DFT results

Within hybrid DFT (HSE06), the silicon vacancy neighboring a boron substitutional on carbon in 4H-SiC [P6$_{3}$mc, hexagonal] (hk configuration, Si(h) and C(k) sites, total magnetic moment 0 μ_B for q = +3 and 1 μ_B for q = +2) (remark: it has rearranged away from the named sites; the spin is unsure; may be a broken-symmetry spin state; one charge is never the lowest (negative U); such barriers missed their lab check, and real ones can be far lower) is found to have a classical capture barrier from the configuration-coordinate curves (hole capture at charge +2) of 0.05 eV and a Marcus capture barrier (hole capture at charge +2) of 0.07 eV.